First-principles data

formula & case & theory & maximum Hf–O(water) bond length [Å] \\
\hline
[Hf(C$_{6}$H$_{10}$NO$_{4}$)(OH)(H$_{2}$O)$_{2}$](aq) & distorted capped trigonal prismatic, singlet, ligand bound by 2 alcohol O, 1 amine N and 1 carboxyl O; ligand, in any protonation state: bicinate & B3LYP-D4/C-PCM with no outer waters & 2.352 \\